Calculated properties

B2GP-PLYP-D3(BJ)//ωB97X-D3(BJ) run on gaseous Mo(MeCp)⁻, septet, anion of: (methylcyclopentadienyl)molybdenum (remark: the singlet is spin-contaminated, so the true gap may differ much) finished: electronic energy of the singlet relative to the septet = 0.43 eV
ωB97M-V//ωB97X-D3(BJ) run on gaseous Mo(iPrCp)⁻, septet, anion of: (isopropylcyclopentadienyl)molybdenum (remark: the singlet is spin-contaminated, so the true gap may differ much) finished: electronic energy of the singlet relative to the septet = 0.63 eV